Calculated properties

Task: estimate the r2SCAN result for the (10-10) surface of AgCuNiSn in R-3m (3.8 Å film).
Answer: ⟨dNN⟩ 2.520 angstrom, slab thickness d between the centres of the outermost atoms 4.529 angstrom and shortest interatomic distance 2.474 angstrom

Task: estimate the r2SCAN result for the (001) surface of orthorhombic LuAlO₃ (5.1 Å thin film).
Answer: ⟨dNN⟩ 1.879 angstrom, slab thickness d between the centres of the outermost atoms 4.383 angstrom and shortest interatomic distance 1.781 angstrom

Q: What does PBEsol give for the (110) surface of PrGeSi in Imma (4.3 Å thin film) (remark: doubtful)?
A: The ⟨dNN⟩ is 2.614 angstrom, the slab thickness d between the centres of the outermost atoms is 2.970 angstrom and the shortest interatomic distance is 2.366 angstrom.

Q: What does PBEsol give for a (101̄1) thin film of PtAg (thickness ≈ 9 Å, indexed as {20-21} in the underlying hexagonal cell, Zn substituted for the outermost Ag)?
A: The ⟨dNN⟩ is 2.647 angstrom, the vertical distance between the top and bottom atoms is 8.786 angstrom and the substituent–host nearest-neighbor distance in the film is 2.525 angstrom.

Task: estimate the PBEsol result for the (010) surface of Zr₂VCN₂ in Imm2 (4.5 Å thin film).
Answer: ⟨dNN⟩ 2.102 angstrom, slab thickness d between the centres of the outermost atoms 2.427 angstrom and shortest interatomic distance 1.992 angstrom

Task: estimate the r2SCAN result for the (101̄0) surface of Sr₂Zn₆Ga₃ in P6̄2m (13.3 Å thin film).
Answer: ⟨dNN⟩ 2.657 angstrom, slab thickness d between the centres of the outermost atoms 11.68 angstrom and shortest interatomic distance 2.502 angstrom

Q: What does r2SCAN give for the (001) surface of Pt3AgCu8 in C2/m (19.2 Å film)?
A: The ⟨dNN⟩ is 2.569 angstrom.

Task: estimate the PBEsol result for the (112̄0) surface of IrCo₇ in R3̄m (6.3 Å thin film).
Answer: ⟨dNN⟩ 2.355 angstrom, slab thickness d between the centres of the outermost atoms 5.143 angstrom and shortest interatomic distance 2.311 angstrom

Task: estimate the HSE06 result for the (100) surface of ordered Mg₀.₄Zn₀.₆S in Imm2 (5.8 Å thin film).
Answer: ⟨dNN⟩ 2.311 angstrom, slab thickness d between the centres of the outermost atoms 4.144 angstrom and shortest interatomic distance 2.256 angstrom

Q: What does r2SCAN give for the (101) surface of Nb₂WSi₂ in P4/mbm (9.3 Å thin film)?
A: The ⟨dNN⟩ is 2.484 angstrom, the slab thickness d between the centres of the outermost atoms is 8.668 angstrom and the shortest interatomic distance is 2.360 angstrom.

Task: estimate the r2SCAN result for the (112̄0) surface of LiNbO3-type LiReO₃ (5.1 Å thin film).
Answer: ⟨dNN⟩ 1.870 angstrom, slab thickness d between the centres of the outermost atoms 4.373 angstrom and shortest interatomic distance 1.741 angstrom

Task: estimate the r2SCAN result for the (100) surface of Sc₅AsSe₅ in C2/m (5.7 Å thin film).
Answer: ⟨dNN⟩ 2.641 angstrom, slab thickness d between the centres of the outermost atoms 4.154 angstrom and shortest interatomic distance 2.549 angstrom

Q: What does PBEsol give for a (11-20) film of LaScSe2 (about 12 Å thick (on the ordered crystal's own axes), with Lu for the outermost La)?
A: The ⟨dNN⟩ is 2.718 angstrom, the vertical distance between the top and bottom atoms is 10.08 angstrom and the substituent–host nearest-neighbor distance in the film is 2.684 angstrom.

Task: estimate the r2SCAN result for the (100) surface of Ni2CuAl in I4/mmm (9.3 Å film).
Answer: ⟨dNN⟩ 2.437 angstrom, slab thickness d between the centres of the outermost atoms 7.490 angstrom and shortest interatomic distance 2.399 angstrom

Q: What does PBEsol give for the (0001) surface of RhCo₃ in P6₃/mmc (6.1 Å thin film)?
A: The ⟨dNN⟩ is 2.453 angstrom, the slab thickness d between the centres of the outermost atoms is 4.055 angstrom and the shortest interatomic distance is 2.434 angstrom.

Q: What does r2SCAN give for the (112̄0) surface of CaLa₂P in R3̄m (8.0 Å thin film)?
A: The ⟨dNN⟩ is 3.058 angstrom, the slab thickness d between the centres of the outermost atoms is 6.182 angstrom and the shortest interatomic distance is 2.741 angstrom.

Q: What does r2SCAN give for the (100) surface of TiTa₂NbC₄ in I4̄m2 (6.6 Å thin film)?
A: The ⟨dNN⟩ is 2.143 angstrom, the slab thickness d between the centres of the outermost atoms is 4.572 angstrom and the shortest interatomic distance is 2.065 angstrom.

Q: What does r2SCAN give for the (101̄0) surface of Pd₂NiTe₆ in P3̄1m (6.0 Å thin film)?
A: The ⟨dNN⟩ is 2.576 angstrom, the slab thickness d between the centres of the outermost atoms is 3.746 angstrom and the shortest interatomic distance is 2.549 angstrom.

Task: estimate the r2SCAN result for the (101) surface of WPt₃Cu₂ in P4/mmm (10.7 Å thin film).
Answer: ⟨dNN⟩ 2.582 angstrom, slab thickness d between the centres of the outermost atoms 10.70 angstrom and shortest interatomic distance 2.455 angstrom

Q: What does r2SCAN give for the (100) surface of SrScP in P4/nmm (22.9 Å thin film)?
A: The ⟨dNN⟩ is 2.835 angstrom, the slab thickness d between the centres of the outermost atoms is 21.50 angstrom and the shortest interatomic distance is 2.562 angstrom.

Task: estimate the r2SCAN result for the (100) surface of CaIr2SiGe in I4mm (8.2 Å film).
Answer: ⟨dNN⟩ 2.509 angstrom, slab thickness d between the centres of the outermost atoms 6.709 angstrom and shortest interatomic distance 2.320 angstrom

Task: estimate the r2SCAN result for the (110) surface of Sc₂HfIr₃ in P4/mmm (4.4 Å thin film).
Answer: ⟨dNN⟩ 2.678 angstrom, slab thickness d between the centres of the outermost atoms 2.336 angstrom and shortest interatomic distance 2.654 angstrom

Q: What does r2SCAN give for the (100) surface of Ni₂ZrGe₂ in I4/mmm (7.6 Å thin film)?
A: The ⟨dNN⟩ is 2.396 angstrom, the slab thickness d between the centres of the outermost atoms is 6.330 angstrom and the shortest interatomic distance is 2.277 angstrom.

Q: What does r2SCAN give for the (001) surface of Pd6CuAl2 in Fmmm (12.1 Å film)?
A: The ⟨dNN⟩ is 2.533 angstrom, the slab thickness d between the centres of the outermost atoms is 10.12 angstrom and the shortest interatomic distance is 2.523 angstrom.